activated complex in the gas-phase protolytic reaction between SiH2IOCH3 and CH3OH that yields SiH2(OCH3)2 and HI, singlet reaction channel | ωB97X-D3(BJ) | Si-I distance (breaking bond) 2.71 Å | Mayer bond order of the breaking Si–I bond 0.73 | H-O distance (breaking bond) 0.98 Å | Mayer bond order of the breaking H–O bond 0.86 | forming Si–O bond length 1.88 Å | BO_Mayer(Si–O) of the forming bond 0.63
gas-phase TaHI4 + SiH4 ligand-exchange product complex before dissociation into TaH2I3 and SiH3I, spin singlet | ωB97X-D3(BJ) | separation of the silicon and iodine atoms between which the reaction forms a bond 2.45 Å | Mayer bond order (MBO) of the Si–I bond created during the reaction 1.02